Calculated properties

compound  space group  case  method  remark  result
W(110), with half a layer of O in threefold hollows (2×1)  -  tetrakis(dimethylamido)hafnium adsorbed, 1.13 nm² cell, gas at 10 Pa  transition-state theory on rev-vdW-DF2//r²SCAN+rVV10  not checked against measurements; the adsorbed molecule has a nearly broken bond  log10 of the fractional coverage of physisorbed or chemisorbed intact molecules in equilibrium with the gas at 250 °C, not counting reactions 0.0
gaseous InMe⁺  -  doublet, cation of: methylindium  ωB97X-D3(BJ)  -  Hirshfeld atomic charge of In 0.84 e; methyl ligand charge (Hirshfeld) 0.16 e; Hirshfeld spin density on In 0.41; Hirshfeld spin population of the methyl group 0.58
Heusler LiPd₂Ge  Fm3̄m, #225  r2SCAN structure  r²SCAN  the lattice has imaginary phonons at 295 K in one or more functionals  ⟨vF⟩ 8.37 ×10⁵ m/s
PtAl2  Fm-3m  N trapped at a vacancy of Pt, N next to 4 Al  r²SCAN  -  shortest N-Al interatomic distance 1.99 Å; off-center displacement of N from the vacancy at the nearest ideal Pt site 0.95 Å